TiAgZn2 (space group P4/mmm) was studied in r2SCAN meta-GGA (remark: metallic, and in good metals electrons carry most of the heat), where its bulk over shear modulus equals 2.29, its longitudinal sound speed equals 4.80 km/s, its transverse sound speed equals 2.52 km/s, its mean sound speed equals 2.82 km/s, its Debye temperature equals 337 K and its minimum lattice thermal conductivity equals 0.88 W/(m K).
Within r2SCAN meta-GGA, YRh2P2 (space group No. 129) (remark: metallic, and in good metals electrons carry most of the heat) is found to have a bulk over shear modulus of 2.85, a longitudinal sound speed of 5.88 km/s, a transverse sound speed of 2.87 km/s, a mean sound speed of 3.23 km/s, a Debye temperature of 382 K and a minimum lattice thermal conductivity of 1.0 W/(m K).
Within r2SCAN meta-GGA, Mg3SiO4F2 (space group Pnma) is found to have a bulk over shear modulus of 1.67, a longitudinal sound speed of 8.28 km/s, a transverse sound speed of 4.78 km/s, a mean sound speed of 5.31 km/s, a Debye temperature of 721 K and a minimum lattice thermal conductivity of 2.1 W/(m K).
TaMo3Fe8 (space group No. 156) was studied in r2SCAN meta-GGA (remark: metallic, and in good metals electrons carry most of the heat), where its bulk over shear modulus equals 1.84, its longitudinal sound speed equals 6.06 km/s, its transverse sound speed equals 3.40 km/s, its mean sound speed equals 3.79 km/s, its Debye temperature equals 477 K and its minimum lattice thermal conductivity equals 1.3 W/(m K).
Ni6AlSb (space group No. 123) was studied in r2SCAN meta-GGA (remark: metallic, and in good metals electrons carry most of the heat), where its bulk over shear modulus equals 2.11, its longitudinal sound speed equals 6.00 km/s, its transverse sound speed equals 3.24 km/s, its mean sound speed equals 3.61 km/s, its Debye temperature equals 473 K and its minimum lattice thermal conductivity equals 1.3 W/(m K).
Within r2SCAN meta-GGA, Pd3PtAu2 (space group No. 65) (remark: metallic, and in good metals electrons carry most of the heat) is found to have a bulk over shear modulus of 4.24, a longitudinal sound speed of 3.92 km/s, a transverse sound speed of 1.66 km/s, a mean sound speed of 1.88 km/s, a Debye temperature of 223 K and a minimum lattice thermal conductivity of 0.64 W/(m K).
ErFeC2 (space group No. 38) was studied in r2SCAN meta-GGA (remark: metallic, and in good metals electrons carry most of the heat), where its bulk over shear modulus equals 1.68, its longitudinal sound speed equals 5.83 km/s, its transverse sound speed equals 3.36 km/s, its mean sound speed equals 3.73 km/s, its Debye temperature equals 486 K and its minimum lattice thermal conductivity equals 1.3 W/(m K).
ZrIrPdCu (space group Pmmm) was studied in r2SCAN meta-GGA (remark: metallic, and in good metals electrons carry most of the heat), where its bulk over shear modulus equals 2.31, its longitudinal sound speed equals 5.05 km/s, its transverse sound speed equals 2.64 km/s, its mean sound speed equals 2.96 km/s, its Debye temperature equals 355 K and its minimum lattice thermal conductivity equals 0.94 W/(m K).
Ba4TiNb3O12 (space group No. 229) was studied in r²SCAN+U (remark: metallic, and in good metals electrons carry most of the heat), where its bulk over shear modulus equals 1.75, its longitudinal sound speed equals 7.00 km/s, its transverse sound speed equals 3.98 km/s, its mean sound speed equals 4.43 km/s, its Debye temperature equals 553 K and its minimum lattice thermal conductivity equals 1.5 W/(m K).
AuInS2 (space group No. 166) was studied in r2SCAN meta-GGA, where its bulk over shear modulus equals 4.37, its longitudinal sound speed equals 3.70 km/s, its transverse sound speed equals 1.55 km/s, its mean sound speed equals 1.75 km/s, its Debye temperature equals 181 K and its minimum lattice thermal conductivity equals 0.46 W/(m K).
C5H4CuO4 (space group No. 92) was studied in r²SCAN+rVV10, where its bulk over shear modulus equals 1.44, its longitudinal sound speed equals 3.88 km/s, its transverse sound speed equals 2.33 km/s, its mean sound speed equals 2.58 km/s, its Debye temperature equals 365 K and its minimum lattice thermal conductivity equals 1.1 W/(m K).
FeCoRhIr (space group Pmmm) was studied in r2SCAN meta-GGA (remark: metallic, and in good metals electrons carry most of the heat), where its bulk over shear modulus equals 2.34, its longitudinal sound speed equals 5.29 km/s, its transverse sound speed equals 2.76 km/s, its mean sound speed equals 3.09 km/s, its Debye temperature equals 391 K and its minimum lattice thermal conductivity equals 1.1 W/(m K).